Crystal; Symmetry; Theory; Hydrogenic donor binding energy [meV]; Effective donor Bohr radius a_D [Å]; Static permittivity ε_s in the screened Coulomb potential of a point charge
silver gold oxide AgAuO₂; P2₁/c; r²SCAN; 123.0; 5.3; 11.2
SrMgTe2; P2/m; r²SCAN+rVV10; 64.6; 12.0; 9.3
In4AsP3; P-43m; r²SCAN+rVV10; 4.7; 115.6; 13.2
Li₃Hg₂Zn₇In₃S₁₅; Cm; r²SCAN; 9.2; 41.1; 19.0
As2TeSe2; C2/m; r²SCAN+rVV10; 3.0; 46.6; 53.2
Hg₂Zn₂Se₃S; C2; r²SCAN+rVV10; 3.6; 128.1; 15.5
wurtzite magnesium selenide; -; r²SCAN; 73.8; 14.6; 6.7